When the etch step (*O)Si(OH)3 + H2O(g) + H2O(g) → *OH + H2O(g) + Si(OH)4(g) (H2O breaking the last Si-O back bond, with a second H2O as the proton's relay; once the site has reacted with 2 H2O) on amorphous SiO<sub>2</sub> surface with a coverage of 4.1 OH/nm² (Si center with Si-O distances of 1.62, 1.63, 1.63 and 1.63 Å before reaction, 1.63 Å bond cleaved, 1.45 nm² simulation cell) is calculated with r2SCAN+rVV10 (remark: one patch of a glass that a learned potential made; one site of one small amorphous model; the saddle may be that of another motion; the surface is metastable, as it has a lower form), the Si-O distance at the transition state (a bond that the reaction forms) is 1.72 Å, the O-H distance at the transition state (a bond that the reaction forms, shorter of two) is 0.98 Å, the O-H distance at the transition state (a bond that the reaction forms, longer of two) is 1.05 Å, the O-H distance at the transition state (a bond that the reaction breaks, shorter of two) is 1.47 Å, the O-H distance at the transition state (a bond that the reaction breaks, longer of two) is 1.98 Å and the Si-O distance at the transition state (a bond that the reaction breaks) is 1.92 Å.